DFT results

When the gas-phase reaction YCl2(NCO) → YCl2 + NCO is calculated with ωB97M(2)//PBE0-D3(BJ) (remark: not checked against measurements), the bond-breaking enthalpy at 298 K is 510.8 kJ/mol.

When the gas-phase reaction Ge(iPr)4 → Ge(iPr)3 + iPr is calculated with ωB97M-V//PBE0-D3(BJ), the bond-breaking enthalpy at 298 K is 299.5 kJ/mol, the Gibbs free energy of reaction at 298 K and 1 bar is 232 kJ/mol, the Gibbs free energy of reaction at 500 K and 1 bar is 186 kJ/mol and the Gibbs free energy of reaction at 700 K and 1 bar is 141 kJ/mol.

When the gas-phase reaction AuMe(N2) → AuMe + N2 is calculated with ωB97M(2)//PBE0-D3(BJ) (remark: this method missed its lab check), the bond-breaking enthalpy at 298 K is 60.4 kJ/mol.

When the gas-phase reaction SiHCl3 → SiHCl2 + Cl is calculated with ωB97M-V//PBE0-D3(BJ), the bond-breaking enthalpy at 298 K is 467.1 kJ/mol, the Gibbs free energy of reaction at 298 K and 1 bar is 423 kJ/mol, the Gibbs free energy of reaction at 500 K and 1 bar is 393 kJ/mol and the Gibbs free energy of reaction at 700 K and 1 bar is 363 kJ/mol.

We ran PBE0-D3(BJ) on the gas-phase reaction BiH2Cl → BiH2 + Cl (remark: not checked against measurements) and found that its bond-breaking enthalpy at 298 K is 299.4 kJ/mol and its ΔS_rxn at 298 K and 1 bar is 120 J/(mol K).

When the gas-phase reaction Ru(acac)2(CO)2 → Ru(acac)(CO)2 + acac (acac: acetylacetonato) is calculated with r2SCAN-D4//PBE0-D3(BJ) (remark: not checked against measurements), the bond-breaking enthalpy at 298 K is 317.4 kJ/mol.

We ran ωB97M(2)//PBE0-D3(BJ) on the gas-phase reaction IrI → Ir + I (remark: not checked against measurements; spin-orbit coupling is treated only roughly) and found that its bond-breaking enthalpy at 298 K is 258.8 kJ/mol.

When the gas-phase reaction SbEt2 → SbEt + Et is calculated with ωB97M(2)//PBE0-D3(BJ), the bond-breaking enthalpy at 298 K is 214.7 kJ/mol.

When the gas-phase reaction ZnHCl → ZnCl + H is calculated with ωB97M(2)//PBE0-D3(BJ), the bond-breaking enthalpy at 298 K is 335.8 kJ/mol.

When the gas-phase reaction Hf(NMe2)3(OPh) → Hf(NMe2)3 + OPh is calculated with PBE0-D3(BJ) (remark: not checked against measurements), the bond-breaking enthalpy at 298 K is 430.7 kJ/mol and the ΔS_rxn at 298 K and 1 bar is 170 J/(mol K).

We ran ωB97M-V//PBE0-D3(BJ) on the gas-phase reaction SnMe(NMe2)3 → Sn(NMe2)3 + Me and found that its bond-breaking enthalpy at 298 K is 269.1 kJ/mol, its Gibbs free energy of reaction at 298 K and 1 bar is 224 kJ/mol, its Gibbs free energy of reaction at 500 K and 1 bar is 191 kJ/mol and its Gibbs free energy of reaction at 700 K and 1 bar is 159 kJ/mol.

When the gas-phase reaction CoCp(CO)(SMe2) → CoCp(CO) + Me2S is calculated with PBE0-D3(BJ) (remark: this method missed its lab check; a ground state's spin is unsure), the bond-breaking enthalpy at 298 K is 65.2 kJ/mol and the ΔS_rxn at 298 K and 1 bar is 191 J/(mol K).

We ran PBE0-D3(BJ) on the gas-phase reaction SnCl3(NiPr2) → SnCl3 + NiPr2 (remark: not checked against measurements) and found that its bond-breaking enthalpy at 298 K is 230.7 kJ/mol and its ΔS_rxn at 298 K and 1 bar is 195 J/(mol K).

When the gas-phase reaction HfCl2(OH)2 → HfCl(OH)2 + Cl is calculated with CCSD(T)//PBE0-D3(BJ) (remark: not checked against measurements), the bond-breaking enthalpy at 298 K is 509.3 kJ/mol.

When the gas-phase reaction BiH2(iBu) → BiH2 + iBu is calculated with CCSD(T)//PBE0-D3(BJ) (remark: not checked against measurements), the bond-breaking enthalpy at 298 K is 198.6 kJ/mol.

When the gas-phase reaction GeH3(CF3) → GeH3 + CF3 is calculated with ωB97M-V//PBE0-D3(BJ), the bond-breaking enthalpy at 298 K is 321.3 kJ/mol, the Gibbs free energy of reaction at 298 K and 1 bar is 271 kJ/mol, the Gibbs free energy of reaction at 500 K and 1 bar is 237 kJ/mol and the Gibbs free energy of reaction at 700 K and 1 bar is 204 kJ/mol.

When the gas-phase reaction Ba(acnac)2 → Ba(acnac) + acnac (acnac: 4-methylamino-3-penten-2-onato) is calculated with PBE0-D3(BJ) (remark: not checked against measurements), the bond-breaking enthalpy at 298 K is 407.7 kJ/mol and the ΔS_rxn at 298 K and 1 bar is 200 J/(mol K).

When the gas-phase reaction Sb(SiMe3)3 → Sb(SiMe3)2 + SiMe3 is calculated with PBE0-D3(BJ), the bond-breaking enthalpy at 298 K is 265.5 kJ/mol and the ΔS_rxn at 298 K and 1 bar is 204 J/(mol K).

We ran r2SCAN-D4//PBE0-D3(BJ) on the gas-phase reaction ZnF(OH) → Zn(OH) + F and found that its bond-breaking enthalpy at 298 K is 506.9 kJ/mol.

We ran CCSD(T)//PBE0-D3(BJ) on the gas-phase reaction RuCpMe(CO)2 → RuCpMe(CO) + CO and found that its bond-breaking enthalpy at 298 K is 206.0 kJ/mol.

We ran ωB97M(2)//PBE0-D3(BJ) on the gas-phase reaction SnCl(OiPr)3 → Sn(OiPr)3 + Cl and found that its bond-breaking enthalpy at 298 K is 373.9 kJ/mol.

When the gas-phase reaction GeF2 → GeF + F is calculated with PBE0-D3(BJ), the bond-breaking enthalpy at 298 K is 536.4 kJ/mol and the ΔS_rxn at 298 K and 1 bar is 122 J/(mol K).

We ran ωB97M-V//PBE0-D3(BJ) on the gas-phase reaction SI → S + I (remark: not checked against measurements; spin-orbit coupling is treated only roughly) and found that its bond-breaking enthalpy at 298 K is 210.6 kJ/mol, its Gibbs free energy of reaction at 298 K and 1 bar is 182 kJ/mol, its Gibbs free energy of reaction at 500 K and 1 bar is 162 kJ/mol and its Gibbs free energy of reaction at 700 K and 1 bar is 141 kJ/mol.

When the gas-phase reaction PtCl2 → PtCl + Cl is calculated with PBE0-D3(BJ) (remark: not checked against measurements; spin-orbit coupling is treated only roughly), the bond-breaking enthalpy at 298 K is 350.8 kJ/mol and the ΔS_rxn at 298 K and 1 bar is 136 J/(mol K).

We ran CCSD(T)//PBE0-D3(BJ) on the gas-phase reaction SnH2I2 → SnH2I + I and found that its bond-breaking enthalpy at 298 K is 258.3 kJ/mol.

We ran ωB97M(2)//PBE0-D3(BJ) on the gas-phase reaction SiF2(OH)2 → SiF(OH)2 + F and found that its bond-breaking enthalpy at 298 K is 679.6 kJ/mol.

We ran CCSD(T)//PBE0-D3(BJ) on the gas-phase reaction MgCp2(NMe3) → MgCp2 + NMe3 (remark: not checked against measurements) and found that its bond-breaking enthalpy at 298 K is 22.2 kJ/mol.

When the gas-phase reaction Ta(GeH3)Cl4 → TaCl4 + GeH3 is calculated with ωB97M(2)//PBE0-D3(BJ) (remark: not checked against measurements), the bond-breaking enthalpy at 298 K is 180.7 kJ/mol.

When the gas-phase reaction WF3 → WF2 + F is calculated with ωB97M-V//PBE0-D3(BJ) (remark: spin-orbit coupling is treated only roughly; a ground state's spin is unsure), the bond-breaking enthalpy at 298 K is 514.7 kJ/mol, the Gibbs free energy of reaction at 298 K and 1 bar is 482 kJ/mol, the Gibbs free energy of reaction at 500 K and 1 bar is 460 kJ/mol and the Gibbs free energy of reaction at 700 K and 1 bar is 439 kJ/mol.

When the gas-phase reaction AuCl(CO) → AuCl + CO is calculated with CCSD(T)//PBE0-D3(BJ), the bond-breaking enthalpy at 298 K is 212.6 kJ/mol.

When the gas-phase reaction Hf(NMe2)3(dmae) → Hf(NMe2)3 + dmae (dmae: 2-dimethylaminoethoxo) is calculated with ωB97M(2)//PBE0-D3(BJ) (remark: not checked against measurements), the bond-breaking enthalpy at 298 K is 549.0 kJ/mol.

When the gas-phase reaction AlMe2(CF3) → AlMe2 + CF3 is calculated with PBE0-D3(BJ) (remark: not checked against measurements), the bond-breaking enthalpy at 298 K is 320.9 kJ/mol and the ΔS_rxn at 298 K and 1 bar is 154 J/(mol K).